r2SCAN meta-GGA run on ScPt3B (space group Cmm2) finished: logarithmic mean energy of the phonons that couple in r2SCAN = 11.6 meV, London penetration depth without defects in r2SCAN = 65 nm, coherence length without defects in r2SCAN = 1159 nm, product of λ and the phonons' mean square energy in r2SCAN = 267 meV²
r2SCAN meta-GGA run on orthorhombic LaBi₂ (space group No. 64) finished: logarithmic mean energy of the phonons that couple in r2SCAN = 7.1 meV, product of λ and the phonons' mean square energy in r2SCAN = 26 meV²
r2SCAN meta-GGA run on tetragonal LiNiPdSb (space group No. 129) finished: logarithmic mean energy of the phonons that couple in r2SCAN = 8.8 meV, London penetration depth without defects in r2SCAN = 42 nm, coherence length without defects in r2SCAN = 492 nm, spread of the superconducting gap over the Fermi surface in r2SCAN = 76 %, product of λ and the phonons' mean square energy in r2SCAN = 98 meV²
r2SCAN meta-GGA run on cubic RuBe₄Al (space group No. 216) finished: logarithmic mean energy of the phonons that couple in r2SCAN = 39.5 meV, London penetration depth without defects in r2SCAN = 46 nm, coherence length without defects in r2SCAN = 875 nm, product of λ and the phonons' mean square energy in r2SCAN = 1026 meV²